First-principles data

Crystal	System	Method	Wiberg bond index (WBI) for the Si-As bond to the departing group	q_IAO(central Si) [e]	Leaving As atom charge (IAO) [e]
the third transition state in the aqueous cleavage of the Si-As bond of SiF3-AsH2 (a cluster model of arsenic-doped silicon) by F⁻	3 further explicit waters, etchant at 1 mol/L, associative path; at this point: Si-As breaks and 2 H transfers	ωB97M-V/SMD//B3LYP-D4	0.09	2.04	-0.72